## VW2(001) surface in No. 139, 4.6 Å slab
PET-OMat-S (machine-learned potential) results
surface energy γ: 3.60 J/m²

## BaNb7O9 in No. 123, substitutional bismuth on the niobium site (site 3 of 3), 1 out of 14
r²SCAN+SOC results
density of electronic states g(E) within roughly 0.4 eV on either side of the Fermi level: 0.255 states/eV per atom